hydroxylated α-cristobalite SiO2(101) with 4.9 single silanols per nm², reaction O-InMe2* + H2O → O-InMe(OH)* + CH4 (co-reactant's ligand exchange; following O-H* + InMe3 → O-InMe2* + CH4; the grafted In is bonded to one O and one OH of the surface), surface cell area 1.63 nm²; r2SCAN+rVV10 (remark: not checked against measurements); adsorption energy before reaction (negative if bound) -0.81 eV; overall reaction energy, from separated reactants to separated products -0.97 eV; reaction energy to the adsorbed product state, referenced to the separated reactants, before desorption -1.16 eV; energy needed to release the adsorbed product into the gas phase 0.19 eV
gaseous TaCl5(CO), name: carbonylpentachlorotantalum; ωB97M-V//ωB97X-D3(BJ); E(cation, optimized) − E(cation, neutral geometry) -0.89 eV; negative-ion energy change on relaxing from the neutral's geometry -0.57 eV
Si(100)-(2×1) with Cl-Si-Si-Cl surface dimers (one Cl per dimer atom), B2H6 adsorbed, 1.18 nm² surface unit cell; ωB97M-V//r2SCAN+rVV10 (remark: not checked against measurements); adsorption energy of the intact molecule, negative when bound -0.21 eV
gas-phase dissociative ionization e⁻ + Rh(C5Me5)(C2H4) → Rh(C5Me5)⁺ + C2H4 + 2 e⁻; ωB97M-V//ωB97X-D3(BJ) (remark: not checked against measurements); minimum energy thermochemically required for the reaction at 0 K 7.50 eV
H at an interstitial site in amorphous In-Ga-Zn oxide (In:Ga:Zn = 2:3:1 at. ratio), 174-atom model no. 7; HSE06 (remark: a learned potential made the glass; not checked against measurements; the RPA puts such levels lower in energy); (+1/-1) CTL below the CBM (minimum-energy site for each charge, hydridic H only at -1) -0.79 eV; thermodynamic (+1/-1) level measured downwards from the conduction band minimum, with the site optimized separately for each charge state -0.70 eV
aqueous cleavage of the Si-O bond of Si(OH)2-O in the ring Si(OH)2O(Si(OH)2O) (a cluster model of strained SiO2) by F⁻, 3 added explicit waters, c(etchant) = 1 mol/L, along the associative path; r2SCAN-D4/SMD//B3LYP-D4 (remark: this method missed its lab check; the change with temperature is unreliable); log10 of the per-bond transition state theory rate in s⁻¹ at 80 °C in 1 M etchant 9.2
diamond-cubic Ge (space group Fd-3m), N on Ge's site next to Si on Ge's site, at the measured lattice, charge +1, C3v symmetry, local vibrational mode: the 4th highest of 4, shared by the defect's N and Si; r²SCAN; harmonic vibrational frequency 309 cm-1; harmonic wavenumber for ²⁸Si → ³⁰Si isotopic substitution at the Si atom of the defect 304 cm-1; harmonic vibrational frequency with the defect's ¹⁴N replaced by ¹⁵N 308 cm-1
1,3-dimethylimidazol-2-ylidene adsorbed on amorphous HfO2 with 6.7 OH per nm², molecularly adsorbed at 0.84 per nm²; r2SCAN+rVV10 (remark: one small patch, and a learned potential made the glass); surface distortion energy 0.45 eV; molecular deformation energy on adsorption 0.06 eV; interaction energy between the distorted adsorbate and distorted surface -2.23 eV; non-local dispersion part of the adsorption energy -0.53 eV
the reaction H2* → 2 H* on Al/Co-terminated CoAl(110); r2SCAN+rVV10//rev-vdW-DF2 (remark: not checked against measurements; the slab's lower magnetic state isn't used); ΔE of reaction with adsorbates at infinite separation -1.67 eV
[Sn(C6H4O2)(OH)2]²⁻(aq), distorted seesaw, singlet, ligand bound by 2 phenolic O; ligand, in any protonation state: catecholate; B3LYP-D4/C-PCM with no outer waters; distance from the most positive H to its bonded O atom 0.970 Å; zero-point vibrational energy 286.4 kJ/mol; CN(Sn) 4
gas-phase dissociative electron attachment e⁻ + Rh(acac)(C4H6) → Rh(C4H6)⁻ + acac, acac: acetylacetonato, ligand: butadiene; B2GP-PLYP-D3(BJ)//ωB97X-D3(BJ) (remark: not checked against measurements; a ground state's spin is unsure); minimum energy thermochemically required for the reaction at 0 K 3.88 eV
an isolated pair of neutral Si and P atoms, lowest electronic state found; scalar-relativistic r2SCAN; energy of the HOMO with the atoms 1.5 Å apart -6.40 eV; energy of the HOMO with the atoms 1.6 Å apart -6.70 eV; energy of the HOMO with the atoms 1.8 Å apart -6.63 eV
amorphous mixed oxide of indium, gallium and zinc in the atomic proportions 4:1:1, O atom (bonded to 3 In and 1 Ga; 3.32 Å from the defect) at interstitial H (charge -1; as H on metal; nearest metals In at 1.9 Å, Zn at 2.0 Å, In at 2.0 Å, Ga at 3.2 Å and In at 3.5 Å); HSE06 on r2SCAN geometries (remark: such values missed their lab check; a learned potential made the glass; usually not the lowest form at this charge); C_Q(¹⁷O) 2.15 MHz
amorphous InGaZnO4 (cooled at 3 K/ps), Zn atom (neighbours O at 1.91, 2.06 and 2.18 Å; H at 1.66 Å; nearest metal Zn at 2.74 Å; 1.61 Å from the defect) at an O vacancy holding one H (charge +1; as H on metal; the missing O was bonded to 2 Ga and 2 Zn; nearest metals Zn at 1.6 Å, Zn at 2.2 Å, Ga at 2.3 Å, Ga at 2.6 Å and Ga at 3.5 Å); r²SCAN (remark: not checked against measurements; a learned potential made the glass; without the cell's charged background, about 0.2 eV higher per unit of positive charge; with the core hole its sign may differ); Zn 1s binding energy shift in the initial-state approximation, relative to the Zn mean in the pristine film 0.90 eV; Zn 1s binding energy shift in the initial-state approximation, relative to the same atom without the defect 0.62 eV
In,Nb-codoped polar orthorhombic ZrO2 (Pca2₁) with 3.12% In and 3.12% Nb on the cation sites, stress-free cell, one SQS of composition Zr30InNbO64, uniform +P to -P reversal, polar ↔ spacer layers; r2SCAN+rVV10 (remark: not checked against measurements; the band's highest image may be no saddle; another path to the same state is lower); polarization reversal barrier 96.9 meV per formula unit
amorphous In-Ga-O with In:Ga = 3:1, O atom (bonded to 2 In and 1 Ga; to 3 In and 1 Ga without the defect; 3.72 Å from the defect) at interstitial H (charge +1; as a hydroxyl; nearest metals In at 2.5 Å, In at 2.7 Å, In at 2.7 Å, In at 2.9 Å and In at 3.2 Å); HSE06 on r2SCAN geometries (remark: such values missed their lab check; a learned potential made the glass); C_Q(¹⁷O) 6.13 MHz